α-cristobalite SiO<sub>2</sub>(101) slab with single (Q3) silanols at a coverage of 4.9 nm⁻², O atom (in C3H11AlNO3; bonded to O and Al; accepting an H bond from O) of the adsorbed product of the step O-AlH2(NMe3)* + O3 → O-AlH(NMe3)(OOOH)* (earlier: AlH3(NMe3) binds at O-H and loses H as H2), surface coverage 0.61 nm⁻²
functional: HSE06 ΔSCF on r²SCAN+rVV10 geometries
remark: its lab check passed, but had no case like this; the product may have lower forms; less sure, as electrons probably drifted into a level that the hole pulls down
O 1s binding energy (referenced to the vacuum level of the adsorbate-free surface, calibrated to one measured line): 539.01 eV
binding energy offset of the oxygen 1s photoemission peak from the substrate's own peak: 1.06 eV

fluorinated m-HfO<sub>2</sub>(001) with 7.6 bridging F/nm², O atom (bonded to H and C; donating an H bond to O) of intact adsorbed acetylacetone (enol), surface coverage 0.95 nm⁻²
functional: r²SCAN ΔSCF on r²SCAN+rVV10 geometries
remark: its lab check passed, but had no case like this; one of several forms of this termination; the surface is metastable, as it has a lower form
O 1s binding energy (referenced to the vacuum level of the adsorbate-free surface, calibrated to one measured line): 539.62 eV
binding energy offset of the oxygen 1s photoemission peak from the substrate's own peak: 3.18 eV
initial-state contribution to the O 1s core-level shift relative to the substrate peak: 1.75 eV
core-hole screening contribution to the O 1s BE shift relative to the substrate signal: 1.43 eV

hydroxyl-terminated wurtzite ZnO(0001) with bridging OH at a surface density of 5.6 nm⁻², surface O atom (bonded to Zn, and to In of the adsorbate; accepting an H bond from O; 0.6 Å above the adsorbate-free surface's top heavy atom) beside the adsorbed product of the step O-In(NMe2)2* + H2O → O-In(NMe2)(OH)* + HNMe2 (earlier: In(NMe2)3 monomer binds at O-H and loses NMe2 as HNMe2), surface coverage 0.92 nm⁻²
functional: r²SCAN ΔSCF on r²SCAN+rVV10 geometries
remark: its lab check passed, but had no case like this; the slab has an unscreened polarization field; the slab's own field lowers the top's lines by roughly 0.2 eV against the substrate's; the product may have lower forms
O 1s binding energy (referenced to the vacuum level of the adsorbate-free surface, calibrated to one measured line): 531.98 eV
binding energy offset of the oxygen 1s photoemission peak from the substrate's own peak: -1.30 eV
initial-state contribution to the O 1s core-level shift relative to the substrate peak: -1.30 eV

non-crystalline Al<sub>2</sub>O<sub>3</sub> carrying 7.2 OH per nm² of surface, surface O atom (bonded to H and Al, and to Zr of the adsorbate; 0.5 Å below the adsorbate-free surface's top heavy atom) beside reacted Zr(NEtMe)4 (turned into C12H33N4Zr (with H from the slab, on O)), surface coverage 0.45 nm⁻²
functional: HSE06 ΔSCF on r²SCAN+rVV10 geometries
remark: its lab check passed, but had no case like this; one small patch, and a learned potential made the glass; the surface is metastable, as it has a lower form; other products may be lower
O 1s binding energy (referenced to the vacuum level of the adsorbate-free surface, calibrated to one measured line): 536.92 eV
binding energy offset of the oxygen 1s photoemission peak from the substrate's own peak: 0.93 eV